{"compound": "SnZr2S6", "space_group": "C2/m, No. 12", "method": "optB88-vdW", "electron effective mass m* [mₑ]": 0.65}
{"compound": "Mo2W2Te3S3Se2", "space_group": "Pm, No. 6", "method": "rVV10", "remark": "doubtful: it relaxed to a cell whose proportions differ from the given one's by over 8%", "electron effective mass m* [mₑ]": 0.67}
{"compound": "RhRb4O4", "space_group": "C2/m, No. 12", "method": "DFT-HSE06", "remark": "doubtful", "electron effective mass m* [mₑ]": 3.03}
{"compound": "SnCaSr2Se4", "space_group": "P2/m, No. 10", "method": "mTASK", "electron effective mass m* [mₑ]": 0.37}
{"compound": "AlGaTe3", "space_group": "P21/m", "method": "DFT (LDA)", "electron effective mass m* [mₑ]": 0.28}
{"compound": "PbCdMgSiPAs3", "space_group": "P1, No. 1", "method": "TASK", "remark": "doubtful", "electron effective mass m* [mₑ]": 0.16}
{"compound": "YRbTe2", "space_group": "R3m, No. 160", "method": "DFT-r2SCAN", "electron effective mass m* [mₑ]": 0.57}
{"compound": "InNaRb2Br4", "space_group": "P2/m, No. 10", "method": "DFT-PBEsol", "electron effective mass m* [mₑ]": 0.56}